Compound & Symmetry & System & Method & Remark & Result \\
\hline
aluminium nitride & No. 186 & periodically ordered alloy containing 1 In_Al per 8 Al lattice sites, WZ structure, P3m1 Al7InN8 cell, charge state q = 0, tension ∥ [0001], other σij = 0 & r2SCAN meta-GGA & - & transverse strain (perpendicular to the load and to [2-1-10], at 1% tensile strain) -0.2 %; transverse strain (perpendicular to the load and to [2-1-10], at 2.5% tensile strain) -0.5 %; transverse strain (perpendicular to the load and to [2-1-10], at 5% tensile strain) -0.9 %; transverse strain (perpendicular to the load and to [2-1-10], at 7.5% tensile strain) -1.2 %; transverse strain (perpendicular to the load and to [2-1-10], at 10% tensile strain) -1.3 %; transverse strain (perpendicular to the load and to [2-1-10], at 12.5% tensile strain) -1.5 % \\
carbon & No. 227 & [111] compression with full transverse and shear relaxation & r2SCAN meta-GGA & - & transverse strain (along [1-10], at 29% compressive strain) 9.0 %; transverse strain (along [1-10], at 30% compressive strain) 11.7 % \\
carborundum & No. 186 & 4H, uniaxial compressive stress along [10-10] & r2SCAN meta-GGA & - & transverse strain (perpendicular to the load and to [-12-10], at 0.8% compressive strain) 0.1 %; transverse strain (perpendicular to the load and to [-12-10], at 2% compressive strain) 0.1 %; transverse strain (perpendicular to the load and to [-12-10], at 4% compressive strain) 0.2 %; transverse strain (perpendicular to the load and to [-12-10], at 6% compressive strain) 0.3 %; transverse strain (perpendicular to the load and to [-12-10], at 8% compressive strain) 0.4 %; transverse strain (perpendicular to the load and to [-12-10], at 10% compressive strain) 0.3 % \\
RuAl & Pm-3m & in compression along [100], other stresses relaxed & r2SCAN meta-GGA & the structure may change to another form before the highest stress; past the first instability in r2SCAN & transverse strain (perpendicular to the load and to [010], at 30% compressive strain) 19.5 % \\
cobalt metal & No. 194 & [2-1-10] tensile test at a constant confining pressure of 8 GPa, other stresses relaxed, stress and strain measured from the hydrostatically compressed state & DFT (PBEsol) & - & transverse strain (along [0001], at 10% tensile strain) -2.0 % \\
Ge & Fd-3m & in tension along [111], other stresses relaxed & r2SCAN meta-GGA & - & transverse strain (perpendicular to the load and to [1-10], at 15% tensile strain) -1.2 %; transverse strain (perpendicular to the load and to [1-10], at 17.5% tensile strain) -1.3 %; transverse strain (perpendicular to the load and to [1-10], at 20% tensile strain) -1.5 %; transverse strain (perpendicular to the load and to [1-10], at 22.5% tensile strain) -1.2 % \\
strontium titanium oxide & No. 221 & cubic perovskite structure, in tension along [111], other stresses relaxed & r2SCAN meta-GGA & in r2SCAN the structure is unstable, or nearly so, even before it's strained; run without spin, though a magnetic state lies lower at the highest stress & transverse strain (perpendicular to the load and to [1-10], at 45% tensile strain) -5.3 %; transverse strain (perpendicular to the load and to [1-10], at 47.5% tensile strain) -5.4 %; transverse strain (perpendicular to the load and to [1-10], at 50% tensile strain) -5.6 %; transverse strain (perpendicular to the load and to [1-10], at 52.5% tensile strain) -5.8 %; transverse strain (perpendicular to the load and to [1-10], at 55% tensile strain) -6.0 % \\
boron monoarsenide & No. 216 & under uniaxial tension along [110], all other stress components relaxed & r2SCAN meta-GGA & - & transverse strain (along [001], at 15% tensile strain) -3.6 %; transverse strain (along [001], at 17.5% tensile strain) -4.4 %; transverse strain (along [001], at 20% tensile strain) -5.2 %; transverse strain (along [001], at 22.5% tensile strain) -6.1 %; transverse strain (along [001], at 25% tensile strain) -7.1 %; transverse strain (along [001], at 27.5% tensile strain) -8.2 % \\
Si & Fd-3m & ordered alloy with Mg on 1 of 16 Si sites, neutral Si15Mg cell of symmetry F-43m, in tension along [111], other stresses relaxed & r2SCAN meta-GGA & - & transverse strain (along [1-10], at 1% tensile strain) -0.3 %; transverse strain (along [1-10], at 2.5% tensile strain) -0.8 %; transverse strain (along [1-10], at 5% tensile strain) -1.5 %; transverse strain (along [1-10], at 7.5% tensile strain) -2.0 %; transverse strain (along [1-10], at 10% tensile strain) -2.4 %; transverse strain (along [1-10], at 12.5% tensile strain) -2.7 % \\
wolfram & No. 229 & [100] tensile test at a constant confining pressure of 4 GPa, other stresses relaxed, stress and strain measured from the hydrostatically compressed state & r2SCAN meta-GGA & - & transverse strain (perpendicular to the load and to [010], at 15% tensile strain) -4.4 %; transverse strain (perpendicular to the load and to [010], at 17.5% tensile strain) -5.4 %; transverse strain (perpendicular to the load and to [010], at 20% tensile strain) -6.4 % \\
WC & P-6m2 & WC-type structure, in tension along [2-1-10], other stresses relaxed & r2SCAN meta-GGA & - & transverse strain (perpendicular to the load and to [0001], at 15% tensile strain) -4.5 %; transverse strain (perpendicular to the load and to [0001], at 17.5% tensile strain) -5.4 %; transverse strain (perpendicular to the load and to [0001], at 20% tensile strain) -6.2 %; transverse strain (perpendicular to the load and to [0001], at 22.5% tensile strain) -7.2 %; transverse strain (perpendicular to the load and to [0001], at 25% tensile strain) -8.5 %; transverse strain (perpendicular to the load and to [0001], at 27.5% tensile strain) -9.7 % \\
tantalum metal & No. 229 & [111] tensile test under a steady hydrostatic tensile preload of 2 GPa, otherwise free to deform, stress and strain zeroed after preloading & r2SCAN meta-GGA & the structure may change to another form before the highest stress & transverse strain (perpendicular to the load and to [1-10], at 9.4% tensile strain) -3.1 %; transverse strain (perpendicular to the load and to [1-10], at 10% tensile strain) -3.4 %; transverse strain (perpendicular to the load and to [1-10], at 12.5% tensile strain) -4.1 %; transverse strain (perpendicular to the load and to [1-10], at 15% tensile strain) -4.7 %; transverse strain (perpendicular to the load and to [1-10], at 17.5% tensile strain) -5.2 % \\
Al & Fm-3m & under a constant hydrostatic pressure of 8 GPa, in tension along [111], other stresses relaxed, stress and strain counted from the hydrostatic state & r2SCAN meta-GGA & - & transverse strain (perpendicular to the load and to [1-10], at 1% tensile strain) -0.3 %; transverse strain (perpendicular to the load and to [1-10], at 2.5% tensile strain) -0.6 %; transverse strain (perpendicular to the load and to [1-10], at 5% tensile strain) -1.1 %; transverse strain (perpendicular to the load and to [1-10], at 7.5% tensile strain) -1.6 %; transverse strain (perpendicular to the load and to [1-10], at 10% tensile strain) -1.9 %; transverse strain (perpendicular to the load and to [1-10], at 12.5% tensile strain) -2.3 % \\
silicon dioxide & No. 152 & α-quartz, uniaxial compression along [10-10], all other stress components relaxed & r2SCAN meta-GGA & - & transverse strain (perpendicular to the load and to [-12-10], at 23% compressive strain) 6.1 %; transverse strain (perpendicular to the load and to [-12-10], at 24% compressive strain) 7.5 % \\
InP & F-43m & in compression along [110], other stresses relaxed & r2SCAN meta-GGA & past the first instability in r2SCAN & transverse strain (perpendicular to the load and to [001], at 14% compressive strain) 0.6 %; transverse strain (perpendicular to the load and to [001], at 16% compressive strain) 0.8 %; transverse strain (perpendicular to the load and to [001], at 18% compressive strain) 1.1 %; transverse strain (perpendicular to the load and to [001], at 19% compressive strain) 2.1 %; transverse strain (perpendicular to the load and to [001], at 20% compressive strain) 3.5 %; transverse strain (perpendicular to the load and to [001], at 20.5% compressive strain) 4.3 % \\
iridium & No. 225 & under uniaxial tension along [210], all other stress components relaxed & r2SCAN meta-GGA & past the first instability in r2SCAN & transverse strain (along [001], at 8.8% tensile strain) -2.9 %; transverse strain (along [001], at 10% tensile strain) -3.5 %; transverse strain (along [001], at 11.2% tensile strain) -4.2 %; transverse strain (along [001], at 12.5% tensile strain) -5.0 % \\
cobalt disilicide & No. 225 & C1 fluorite lattice, compression ∥ [110], all other σij = 0 & r2SCAN meta-GGA & - & transverse strain (perpendicular to the load and to [001], at 0.8% compressive strain) 0.0 %; transverse strain (perpendicular to the load and to [001], at 2% compressive strain) 0.2 %; transverse strain (perpendicular to the load and to [001], at 4% compressive strain) 0.5 % \\
tungsten silicide & No. 139 & C11b structure, [001] tension at a constant hydrostatic pressure of 4 GPa, other stress components relaxed, stress and strain relative to the hydrostatic state & r2SCAN meta-GGA & - & transverse strain (along [100], at 1% tensile strain) -0.2 %; transverse strain (along [100], at 2.5% tensile strain) -0.4 %; transverse strain (along [100], at 5% tensile strain) -0.9 %; transverse strain (along [100], at 7.5% tensile strain) -1.3 % \\
indium metal & No. 139 & body-centred tetragonal structure, in tension along [001], other stresses relaxed & r2SCAN meta-GGA & in r2SCAN the structure is unstable, or nearly so, even before it's strained & transverse strain (along [100], at 15% tensile strain) -4.6 %; transverse strain (along [100], at 17.5% tensile strain) -5.1 %; transverse strain (along [100], at 20% tensile strain) -5.5 %; transverse strain (along [100], at 22.5% tensile strain) -5.8 %; transverse strain (along [100], at 25% tensile strain) -6.0 %; transverse strain (along [100], at 27.5% tensile strain) -6.2 % \\
titanium disilicide & No. 70 & structure type C54, axis convention c > a > b, tensile axis [010], other σij = 0 & r2SCAN meta-GGA & - & transverse strain (perpendicular to the load and to [100], at 1% tensile strain) -0.2 %; transverse strain (perpendicular to the load and to [100], at 2.5% tensile strain) -0.4 %; transverse strain (perpendicular to the load and to [100], at 5% tensile strain) -0.9 %; transverse strain (perpendicular to the load and to [100], at 7.5% tensile strain) -1.3 %; transverse strain (perpendicular to the load and to [100], at 10% tensile strain) -1.8 %; transverse strain (perpendicular to the load and to [100], at 12.5% tensile strain) -2.2 % \\
nickel monoaluminide & No. 221 & [110] compression with full transverse and shear relaxation & r2SCAN meta-GGA & - & transverse strain (along [001], at 0.8% compressive strain) 0.6 %; transverse strain (along [001], at 2% compressive strain) 1.6 %; transverse strain (along [001], at 4% compressive strain) 3.8 %; transverse strain (along [001], at 6% compressive strain) 6.1 %; transverse strain (along [001], at 8% compressive strain) 8.8 %; transverse strain (along [001], at 10% compressive strain) 11.7 % \\
gallium(III) arsenide & No. 216 & periodically ordered alloy containing 1 Sc_Ga per 8 Ga lattice sites, cell formula Ga7ScAs8, SG F-43m, charge 0, tensile axis [111], other σij = 0 & r2SCAN meta-GGA & - & transverse strain (along [1-10], at 14.1% tensile strain) -2.2 %; transverse strain (along [1-10], at 15% tensile strain) -2.3 %; transverse strain (along [1-10], at 15.6% tensile strain) -2.3 %; transverse strain (along [1-10], at 16.2% tensile strain) -2.3 %; transverse strain (along [1-10], at 17.5% tensile strain) -2.3 % \\
NiSi & Pnma & MnP-type structure, axes b < a < c, in tension along [011], other stresses relaxed & r2SCAN meta-GGA & - & transverse strain (along [100], at 1% tensile strain) -0.1 %; transverse strain (along [100], at 2.5% tensile strain) -0.3 %; transverse strain (along [100], at 5% tensile strain) -0.8 %; transverse strain (along [100], at 6.2% tensile strain) -1.4 %; transverse strain (along [100], at 7.5% tensile strain) -2.0 % \\
moly disilicide & No. 139 & C11b-type structure, compressive loading in the [110] direction, uniaxial stress state & r2SCAN meta-GGA & past the first instability in r2SCAN & transverse strain (along [001], at 16% compressive strain) 6.4 %; transverse strain (along [001], at 18% compressive strain) 8.9 %; transverse strain (along [001], at 19% compressive strain) 10.4 %; transverse strain (along [001], at 20% compressive strain) 12.5 % \\